{"formula": "C12H20ClN5", "sg": "P-1, triclinic", "xc": "DFT-HSE06", "computed E_gap [eV]": 4.93}
{"formula": "Mg3NbRh4", "sg": "I4/mmm, tetragonal", "xc": "DFT-r2SCAN", "Nb 4d projected DOS at the Fermi level (states/eV per Nb atom)": 0.54, "Rh 4d projected DOS at the Fermi level (states/eV per Rh atom)": 0.23}
{"formula": "AgAu3Zn2", "sg": "Cmmm, orthorhombic", "xc": "DFT-r2SCAN", "unscreened Drude plasma energy [eV]": 8.23, "minimum Drude plasma frequency over polarization directions [eV]": 7.78, "plasmonic FOM (−Re ε/Im ε) at 633 nm": 2.4, "fraction of incident sunlight absorbed by an opaque specimen [%]": 17, "VLT (10 nm film) [%]": 39, "bandwidth of hyperbolic dispersion [eV]": 0.00}
{"formula": "SrCdP4O12", "sg": "P21/c", "xc": "DFT-r2SCAN", "effective mass of holes in the b direction [m0]": 28, "m* of holes at 8° from the normal to (001) [m0]": 47}
{"formula": "ThRu2SiC", "sg": "Cmcm, orthorhombic", "xc": "DFT-r2SCAN", "mean ε2 over 800–2500 nm (interband only, no Drude term)": 32}
{"formula": "BaPu(AsO4)2", "sg": "C2/m, monoclinic", "xc": "DFT-r2SCAN", "unsigned on-site spin magnetic moment (Pu, w/ SOC) [Bohr magnetons]": 3.35, "net spin magnetisation including spin-orbit coupling [μB per formula unit]": 3.85}
{"formula": "V5MoGe2", "sg": "P-4m2, tetragonal", "xc": "DFT-r2SCAN", "electron occupation of the 3d subshell per vanadium atom": 4.0, "vanadium 3d band centre (filled states only, Fermi level at zero) [eV]": -1.47, "electron occupation of the 4d subshell per molybdenum atom": 5.5, "molybdenum 4d band centre (filled states only, Fermi level at zero) [eV]": -2.29, "electron occupation of the 4s subshell per germanium atom": 1.3, "germanium 4s band centre (filled states only, Fermi level at zero) [eV]": -9.59}
{"formula": "TlHfS2Cl", "sg": "P2_1/m, monoclinic", "xc": "r2SCAN+rVV10", "formation energy [eV per atom]": -1.56}
{"formula": "Y6C2OS3", "sg": "C2/m, monoclinic", "xc": "DFT-r2SCAN", "shear modulus of elasticity [GPa]": 78.1, "elastic modulus (E) [GPa]": 191, "ν": 0.22, "volumetric mass density [g/cm³]": 5.04, "bulk modulus [GPa]": 114, "Ranganathan–Ostoja-Starzewski anisotropy index": 0.21}
{"formula": "Bi2Cu2HfO4S2", "sg": "I4/mmm, tetragonal", "xc": "DFT-r2SCAN", "C11 [GPa]": 229, "C12 [GPa]": 120, "C13 [GPa]": 72.2, "C33 [GPa]": 165, "C44 [GPa]": 39.9, "C66 [GPa]": 97.2}
{"formula": "CaTi(PO4)2", "sg": "C2/c", "xc": "DFT-r2SCAN", "electron occupation of the 3d subshell per titanium atom": 1.9, "DOS-weighted average of E − E_VBM over occupied Ti 3d states [eV]": -3.87, "electron occupation of the 3p subshell per phosphorus atom": 1.0, "DOS-weighted average of E − E_VBM over occupied P 3p states [eV]": -4.95, "electron occupation of the 2p subshell per oxygen atom": 5.0, "DOS-weighted average of E − E_VBM over occupied O 2p states [eV]": -2.71}
{"formula": "Fe2O(CO3)2", "sg": "C2/c, monoclinic", "xc": "r2SCAN+U+rVV10", "energy above the ground-state hull [meV per atom]": 85, "volumetric mass density [g/cm³]": 3.05}
{"formula": "LiTlPuBr6", "sg": "P-31c, trigonal", "xc": "DFT-HSE06", "computed direct band gap [eV]": 1.57}
{"formula": "Mg2Rh2Zn", "sg": "P4/mbm, tetragonal", "xc": "DFT-r2SCAN", "bandwidth of hyperbolic dispersion [eV]": 0.00, "mean ε2 over 800–2500 nm (interband only, no Drude term)": 25}
{"formula": "TaRu2Pd", "sg": "P4/mmm", "xc": "DFT-r2SCAN", "unscreened Drude plasma energy [eV]": 6.10, "minimum Drude plasma frequency over polarization directions [eV]": 5.62, "position of the lowest plasmon resonance [eV]": 10.02, "fraction of incident sunlight absorbed by an opaque specimen [%]": 36, "VLT (10 nm film) [%]": 9, "bandwidth of hyperbolic dispersion [eV]": 0.00}
{"formula": "W3FeB4", "sg": "Pmm2, orthorhombic", "xc": "r2SCAN+SOC", "Fe orbital moment for magnetization along the b axis [Bohr magnetons]": 0.091, "Fe orbital magnetic moment (spin quantization axis along c) [Bohr magnetons]": 0.066}